formula & system & method & remark & energy relative to AbbA BccB stacking [meV per unit cell] & interlayer spacing between the facing atomic planes [Å] \\
\hline
parallel-aligned InSe homobilayer halfway along the AbbA BccB to AbbA CaaC switching pathway & at +1% biaxial strain, sites lettered from the bottom, anions in capitals & optB86b-vdW & not checked against measurements; sensitive to the choice of valence shells & 21.47 & 3.132 \\